Computed values

Compound & Space group & System & Method & Remark & Result \\
\hline
ordered AlSb$_{0.75}$As$_{0.25}$ & No. 215 & Cl interstitial (Cl$_{i}$), alloy with an ordered atomic arrangement & HSE06 & a lower state may be missing; spin-orbit coupling matters here, and is left out; this method missed its lab check & (+/-) CTL above the VBM 0.52 eV; (+/-) CTL below the CBM 0.90 eV \\
adsorbate-free Ir(111) & - & band of the up-and-down vibration of H bonded to three Ir (mixed with the in-plane vibration of H bonded to three Ir; one mode per cell) at the reacting site before the step SiH3* → SiH2* + H* (earlier: SiH4 dissociates at its bond to H), cell area 1.0 nm² & r2SCAN+rVV10 & such values missed their lab check in r2SCAN+rVV10; one H had left the Si atom beforehand, which the equation doesn't show & harmonic vibrational frequency 1312 cm^-1; harmonic wavenumber after deuteration (H → D) 930 cm^-1 \\
a Si vacancy near the interface of Al2O3 on Si(001) & - & 8.6 Å into the Si from interface 2, the lower (001) face of Si against Al2O3, at a site bonded to 4 Si & r2SCAN & one site in one model; a nearby site is lower; a lower state of another sort isn't counted; not converged with the cell's size; a broken-symmetry spin state; the same calculation in HSE06 missed its lab check & U_eff (q = -1) 0.36 eV \\
H-containing amorphous SiOCN (11 at.% H, simulated as Si$_{40}$O$_{40}$N$_{18}$C$_{10}$H$_{14}$) & - & reaction Si-C + H2S → Si-SH + H-C of one molecule with one Si-C bond, bond of 1.98 Å with low transition-state and product energies, the attacked Si with 2 O, 1 N, 1 C, the leaving C with 2 H, 2 Si at 97°, 109° and 140° to the bond & r2SCAN on r2SCAN+rVV10 geometries & not checked against measurements; the glass is a bond-switching model; includes a lasting rearrangement of the glass & E(pre-reaction complex) − E(empty glass) − E(free molecule) 0.47 eV \\